| crystal | space group | method | elastic constant C44 [GPa] | Poisson's ratio (Hill average) | longitudinal speed of sound in a polycrystal [km/s] | transverse speed of sound in a polycrystal [km/s] | elastic Debye temperature [K] |
|---|---|---|---|---|---|---|---|
| ordered Rb2Se0.5Te0.5 | No. 166 | MACE-MPA-0+D3(BJ) (machine-learned potential) | 6.28 | 0.295 | 2.693 | 1.451 | 134.1 |